Simulation summary

Compound	Symmetry	System	Method	Remark	Magnetic moment [Bohr magnetons per atom]
monoclinic Ge2MnNi4Si4	C2, #5	-	r2SCAN+rVV10	-	0.4
tetragonal EuGa2Zn2	P4/nmm, #129	-	HSE06	-	1.4
monoclinic Co5FeHf4Mn2	C2/m, #12	-	HSE06	-	1.1
orthorhombic CoCu2Sc3 (0 1 0) surface	Cmmm, #65	20.2 Å film	r2SCAN	-	0.0
tetragonal Ni5Pt (1 1 0) surface	P4/mmm, #123	3.6 Å film	r2SCAN	-	0.7
trigonal BaMnO6Pt (11-20) surface	P312, #149	5.1 Å film	PBEsol	-	0.1
orthorhombic BrMnSbSe2	Pnma, #62	-	HISS	not the ground state	1.0
monoclinic Co5Ir2 (0 0 1) surface	C2/m, #12	11.2 Å film	PBEsol	doubtful: two programs disagree under PBEsol	1.0
monoclinic AgAlCo6Cu6	Pm, #6	-	v2-sregTM	-	0.7
LiCrBr4	P2/m	sheet, 2 layers	PBEsol+SOC	-	0.5
rhombohedral Al4Pt2Ti (11-20) surface	R-3m, #166	10.7 Å film	r2SCAN	doubtful	0.0
orthorhombic Cl2H2MnO (1 0 0) surface	Pnma, #62	13.3 Å film	PBEsol+U	-	0.8